DFT results

At the DFT (r2SCAN) level, ZnFe$_{3}$S$_{4}$ in P$\bar{4}$3m, #215 (remark: not the ground state; doubtful) shows a softest optical mode frequency at q = 0 (negative if unstable) of 95.71 cm-1.
According to DFT-PBEsol, Mg$_{3}$ZnIn$_{2}$P$_{2}$N$_{8}$ in P1, #1 has a softest optical mode frequency at q = 0 (negative if unstable) of 107.4 cm-1.
At the r2SCAN+D3(BJ) level, C$_{2}$H$_{2}$N$_{2}$S in Pnma, #62 (at 4 GPa) shows a softest optical mode frequency at q = 0 (negative if unstable) of 28.03 cm-1.
According to MACE-MPA-0 (machine-learned potential), Fe$_{2}$CoPt$_{2}$Ni$_{3}$ in Pmmm, #47 has a softest optical mode frequency at q = 0 (negative if unstable) of 97.47 cm-1.
At the DFT-PBEsol level, Ti$_{2}$MnPt$_{2}$CuGa$_{2}$ in P$\bar{4}$m2, #115 shows a softest optical mode frequency at q = 0 (negative if unstable) of 78.82 cm-1.
According to EAM (force field), TiMoNi$_{2}$Al$_{4}$ in Pmm2, #25 (remark: doubtful: it relaxed to a cell whose proportions differ from the given one's by over 8%) has a softest optical mode frequency at q = 0 (negative if unstable) of 34.59 cm-1.
At the MACE-MPA-0 (machine-learned potential) level, ScTaN$_{2}$O in Fmmm, #69 shows a softest optical mode frequency at q = 0 (negative if unstable) of -269.2 cm-1.
According to SevenNet-0 (machine-learned potential), MnNi$_{5}$Ag$_{6}$ in Immm, #71 has a softest optical mode frequency at q = 0 (negative if unstable) of 50.27 cm-1.
At the MACE-MPA-0 (machine-learned potential) level, CuSbTe$_{3}$ in Cmc2$_{1}$, #36 shows a softest optical mode frequency at q = 0 (negative if unstable) of 13.27 cm-1.
According to DFT-PBEsol, Ni$_{6}$Al$_{5}$Ge in Cmmm, #65 has a softest optical mode frequency at q = 0 (negative if unstable) of 82.50 cm-1.
According to HSE12, ZrCu4Ga in F-43m has a softest optical mode frequency at q = 0 (negative if unstable) of 83.73 cm-1.
According to SevenNet-l3i5 (machine-learned potential), Y$_{4}$CGa$_{2}$ in I4/mmm, #139 (remark: doubtful: it relaxed to a cell whose proportions differ from the given one's by over 8%) has a softest optical mode frequency at q = 0 (negative if unstable) of -74.98 cm-1.
According to DFT-PBEsol, Zr$_{4}$Rh$_{4}$Sb$_{3}$As in P$\bar{4}$3m, #215 has a softest optical mode frequency at q = 0 (negative if unstable) of 115.0 cm-1.
According to SevenNet-0 (machine-learned potential), ZnBi2 in P6/mmm (remark: doubtful: it relaxed to a cell whose proportions differ from the given one's by over 8%) has a softest optical mode frequency at q = 0 (negative if unstable) of -40.77 cm-1.
According to DFT-PBEsol, ScIrCo$_{2}$ in P4/mmm, #123 has a softest optical mode frequency at q = 0 (negative if unstable) of 108.6 cm-1.
At the PBEsol+U+SOC level, CuAl$_{3}$P$_{2}$Se$_{2}$ in P$\bar{4}$m2, #115 shows a softest optical mode frequency at q = 0 (negative if unstable) of 63.00 cm-1.